First-principles data

SiGeO₄ in Cmmm, No. 65; GGA-PBE; ΔEf: -2.09 eV/atom
Sc₃InN₄ in R3̄m, No. 166; PET-MAD-S 1.6 (machine-learned potential); ΔEf: -1.65 eV/atom
HfSiO4 in P21; GGA-PBE; ΔEf: -3.05 eV/atom; vs experiment: HfSiO4 (hafnon (zircon structure), I41/amd): formation enthalpy -2050.6 kJ/mol, or -3.5422 eV/atom (298 K, drop solution calorimetry)
Co₃Rh in P6̄m2, No. 187; GGA-PBE; net spin moment: 1.39 μB/atom
InAlPAs in P3m1, No. 156; SevenNet-0 (machine-learned potential); ΔEf: -0.37 eV/atom
Rb12IClBr10 in C2/m; r²SCAN (remark: doubtful); hole effective mass mh* harmonically averaged over directions: 1.325 mₑ
SrHgPBr in Pmm2, No. 25, +2% uniaxial deformation along [010]; PBE+D3(BJ) (remark: without LO-TO splitting); top zone-centre optical mode: 335 cm⁻¹
InGa3N4 in Pm, +2% uniaxial strain along [010], other dimensions held; GFN1-xTB (tight binding); elastic strain energy: 2.721 meV per atom; applied uniaxial stress (σ > 0 for tension): 3.043 GPa
Ba₂ZrRuO₆ in Fm3̄m, No. 225; SevenNet-l3i5 (machine-learned potential); Voigt–Reuss–Hill shear modulus: 77.76 GPa; Young's modulus E in the Hill approximation: 200.0 GPa; elastic constant C11: 283.8 GPa; elastic constant C12: 91.93 GPa; elastic constant C44: 67.54 GPa; Hill-averaged Poisson ratio: 0.286
Nb₃WMo₃ in R3m, No. 160, (0001) in-plane biaxial strain of +3%; GGA-PBEsol; volume per atom: 17.3 Å³ per atom
InAl₃B₂N₆ in P3m1, No. 156; GW (G0W0 from PBE); computed electronic band gap: 2.02 eV
TiSnO₄ in Pnc2, No. 30, -2.4% uniaxial deformation along [010]; rigid-ion Morse (force field); elastic strain energy: 4.494 meV per atom; applied uniaxial stress (σ > 0 for tension): -5.275 GPa
Sr2SnZrO6 in P4/mmm; GGA-PBEsol; computed minimum direct band gap: 3.730 eV
KLaTi₂O₆ in Fm3̄m, No. 225, lattice fixed to that of KLaHf₂O₆; LDA+U; Hill-averaged Poisson ratio: 0.195; longitudinal wave velocity of the polycrystalline aggregate: 6.534 km/s; aggregate shear-wave velocity VS: 4.022 km/s; Debye temperature ΘD from the average sound velocity: 556.5 K
Nb₂C in P3̄m1, No. 164; AM05; near-Fermi-level density of states (DOS, window half-width ≈ 0.2 eV): 0.481 states/eV per atom; average electron speed at the Fermi level: 3.012 10⁵ m/s
SnBiSbTe₄, two-dimensional crystal; GGA-PBE; CBM depth below vacuum: 4.38 eV
Sn2PtS3Se3 in Cm, +0.8% biaxial strain in the (001) plane; rVV10; volume per atom: 23.8 Å³ per atom
CrMoN₂ in P3̄m1, No. 164; DFT-LDA (remark: doubtful); near-Fermi-level density of states (DOS, window half-width ≈ 0.2 eV): 0.683 states/eV per atom; average electron speed at the Fermi level: 4.309 10⁵ m/s
Rh₃AgB₄ in Pmm2, No. 25; AM05 (remark: doubtful: it includes the strain energy of another functional's geometry); ΔEf: -0.03 eV/atom
Lu2GaAlO6 in R3; SevenNet-0+D3(BJ) (machine-learned potential); volume per atom: 11.3 Å³ per atom
Ga2AlAs3 in Imm2, +1% uniaxial strain along [010]; GGA-PBEsol; elastic strain energy: 0.690 meV per atom; applied uniaxial stress (σ > 0 for tension): 1.028 GPa
TaNbSe₈ in P422, No. 89; GGA-PBE; ΔEf: -0.53 eV/atom
Pb2HfZrO6 in P4/mmm; MACE-MPA-0 (machine-learned potential); volume per atom: 14.6 Å³ per atom
LiAuF6 in R-3, +0.8% biaxial strain in the (0001) plane; GGA-PBEsol; elastic strain energy: 0.091 meV per atom; average in-plane normal stress (+ tensile, − compressive): 0.176 GPa